{"compound": "ReRu4Ir3", "space_group": "P3m1", "system": "-3% biaxial strain in the (11-20) plane, other dimensions held", "method": "MACE-MPA-0 (machine-learned potential)", "energy relative to the unstrained cell [meV/atom]": 77.98, "mean in-plane stress, positive in tension [GPa]": -32.29}
{"compound": "MgMn2Se3", "space_group": "Cmcm", "system": "+3% biaxial strain in the (001) plane", "method": "PET-OMat-S (machine-learned potential)", "energy relative to the unstrained cell [meV/atom]": 13.14, "mean in-plane stress, positive in tension [GPa]": 3.450}
{"compound": "rhombohedral AlBi2FeO6", "space_group": "R3, rhombohedral", "system": "+3% biaxial strain in the (0001) plane", "method": "MACE-MPA-0 (machine-learned potential)", "remark": "not the ground state", "energy relative to the unstrained cell [meV/atom]": 20.23, "mean in-plane stress, positive in tension [GPa]": 8.421}
{"compound": "orthorhombic ordered Ge0.5Si0.5O2", "space_group": "P2_12_12, orthorhombic", "system": "+2.4% biaxial strain in the (100) plane", "method": "rigid-ion Morse (force field)", "energy relative to the unstrained cell [meV/atom]": 17.53, "mean in-plane stress, positive in tension [GPa]": 12.65}
{"compound": "orthorhombic Co5Fe4Pt", "space_group": "Cmmm, orthorhombic", "system": "-1% uniaxial strain along [001]", "method": "EAM (force field)", "energy relative to the unstrained cell [meV/atom]": 0.618, "uniaxial stress, positive in tension [GPa]": -1.689}
{"compound": "rhombohedral ordered Mg0.4Zn0.6O", "space_group": "R3m, rhombohedral", "system": "+2.4% biaxial strain in the (0001) plane", "method": "rigid-ion Morse (force field)", "energy relative to the unstrained cell [meV/atom]": 9.812, "mean in-plane stress, positive in tension [GPa]": 5.415}
{"compound": "Ga3PAs2", "space_group": "P3m1", "system": "-1.5% biaxial strain in the (0001) plane", "method": "SevenNet-0 (machine-learned potential)", "energy relative to the unstrained cell [meV/atom]": 3.772, "mean in-plane stress, positive in tension [GPa]": -1.796}
{"compound": "hexagonal MoN2Ti", "space_group": "P6_3/mmc, hexagonal", "system": "+1% biaxial strain in the (0001) plane", "method": "MACE-MPA-0 (machine-learned potential)", "energy relative to the unstrained cell [meV/atom]": 4.395, "mean in-plane stress, positive in tension [GPa]": 6.970}
{"compound": "monoclinic Al2Ga3InN6", "space_group": "Cm, monoclinic", "system": "+2.25% shear strain between [100] and [010]", "method": "DFT-PBE", "energy relative to the unstrained cell [meV/atom]": 1.808, "shear stress [GPa]": 2.147}
{"compound": "CeYCo6B4", "space_group": "P6/mmm", "system": "+3% biaxial strain in the (0001) plane", "method": "PET-OMat-S (machine-learned potential)", "energy relative to the unstrained cell [meV/atom]": 15.39, "mean in-plane stress, positive in tension [GPa]": 7.104}
{"compound": "orthorhombic ordered Ta0.5Nb0.5P", "space_group": "Imm2, orthorhombic", "system": "-1.6% biaxial strain in the (001) plane", "method": "DFT-PBE", "energy relative to the unstrained cell [meV/atom]": 9.912, "mean in-plane stress, positive in tension [GPa]": -6.061}
{"compound": "tetragonal HgPb4Rh", "space_group": "I422, tetragonal", "system": "+1.5% uniaxial strain along [100]", "method": "PET-OMAD-S (machine-learned potential)", "energy relative to the unstrained cell [meV/atom]": 0.795, "uniaxial stress, positive in tension [GPa]": 0.674}
{"compound": "ScBi2FeO6", "space_group": "R3", "system": "+1.2% uniaxial strain along [0001]", "method": "MACE-MPA-0 (machine-learned potential)", "energy relative to the unstrained cell [meV/atom]": 0.842, "uniaxial stress, positive in tension [GPa]": 1.644}
{"compound": "orthorhombic AlN3Sc2", "space_group": "Immm, orthorhombic", "system": "+0.5% uniaxial strain along [001]", "method": "PET-MAD-S 1.6 (machine-learned potential)", "energy relative to the unstrained cell [meV/atom]": 0.371, "uniaxial stress, positive in tension [GPa]": 2.235}
{"compound": "L11 NiCu", "space_group": "R-3m", "system": "-1.2% biaxial strain in the (0001) plane", "method": "MACE-MPA-0 (machine-learned potential)", "energy relative to the unstrained cell [meV/atom]": 3.941, "mean in-plane stress, positive in tension [GPa]": -4.783}
{"compound": "InGa4Sb5", "space_group": "R3m", "system": "-1.5% uniaxial strain along [0001], other dimensions held", "method": "PET-OMat-S (machine-learned potential)", "energy relative to the unstrained cell [meV/atom]": 1.930, "uniaxial stress, positive in tension [GPa]": -1.329}
{"compound": "monoclinic AlB2GaN4", "space_group": "Cm, monoclinic", "system": "-1.5% uniaxial strain along [001]", "method": "MACE-MPA-0 (machine-learned potential)", "energy relative to the unstrained cell [meV/atom]": 2.247, "uniaxial stress, positive in tension [GPa]": -5.689}
{"compound": "orthorhombic BRe3", "space_group": "Cmcm, orthorhombic", "system": "+2% uniaxial strain along [100], other dimensions held", "method": "PET-OMat-S (machine-learned potential)", "energy relative to the unstrained cell [meV/atom]": 7.919, "uniaxial stress, positive in tension [GPa]": 9.859}
{"compound": "monoclinic AlCuNi", "space_group": "Cm, monoclinic", "system": "+1.2% uniaxial strain along [001]", "method": "EAM (force field)", "remark": "doubtful: it relaxed to a cell whose proportions differ from the given one's by over 8%", "energy relative to the unstrained cell [meV/atom]": 0.248, "uniaxial stress, positive in tension [GPa]": 0.469}
{"compound": "Mg2Zn2S3Se", "space_group": "P3m1", "system": "+0.8% biaxial strain in the (0001) plane", "method": "SevenNet-l3i5+D3(BJ) (machine-learned potential)", "energy relative to the unstrained cell [meV/atom]": 0.937, "mean in-plane stress, positive in tension [GPa]": 0.849}
{"compound": "rhombohedral Pd4Y3", "space_group": "R-3, rhombohedral", "system": "+1.5% uniaxial strain along [0001]", "method": "PET-MAD-S 1.6 (machine-learned potential)", "energy relative to the unstrained cell [meV/atom]": 1.139, "uniaxial stress, positive in tension [GPa]": 1.180}
{"compound": "monoclinic Al2Ga3In3N8", "space_group": "Cm, monoclinic", "system": "+1.5% biaxial strain in the (100) plane", "method": "PET-MAD-S 1.6 (machine-learned potential)", "energy relative to the unstrained cell [meV/atom]": 6.326, "mean in-plane stress, positive in tension [GPa]": 5.140}
{"compound": "rock salt CTa", "space_group": "Fm-3m, cubic", "system": "-2% biaxial strain in the (001) plane", "method": "PET-OMat-S (machine-learned potential)", "energy relative to the unstrained cell [meV/atom]": 22.80, "mean in-plane stress, positive in tension [GPa]": -17.15}
{"compound": "trigonal Pt3S2Se4", "space_group": "P-3m1, trigonal", "system": "-0.75% uniaxial strain along [11-20]", "method": "PBE+D3(BJ)", "energy relative to the unstrained cell [meV/atom]": 0.458, "uniaxial stress, positive in tension [GPa]": -1.052}